Simulation summary

eta-AuSn4 (010) surface (Ccce), film thickness 11.8 Å; PET-OMAD-S (machine-learned potential); surface formation energy: 0.4 J m-2
Au5Al (10-10) surface (P-62m), film thickness 8.6 Å; DFT-PBEsol; surface formation energy: 1.2 J m-2
MgHgBeS3 (P3m1), (11-20) surface, 7.7 Å film; WC (remark: doubtful: it includes the strain energy of another functional's geometry); surface formation energy: 0.4 J m-2
TiAgIn (11-20) surface (P63/mmc), film thickness 9.3 Å; PET-OMAD-S (machine-learned potential); surface formation energy: 1.2 J m-2
SrMgZn2F8 (Cmmm), (010) surface, 10.6 Å film; WC (remark: doubtful: it includes the strain energy of another functional's geometry); surface formation energy: 0.5 J m-2
LaBS3 (P21/m), (100) surface, 15.1 Å film; DFT-HSE06; surface formation energy: 0.2 J m-2
rubidium hydrosulfide (RbHS) (R3m), (11-20) slab, film thickness 15.5 Å; HSE12s (remark: doubtful: it includes the strain energy of another functional's geometry); surface formation energy: 0.2 J m-2
Zr5Cu2Al (100) surface (I4/mmm), film thickness 6.4 Å; DFT-r2SCAN; surface formation energy: 1.7 J m-2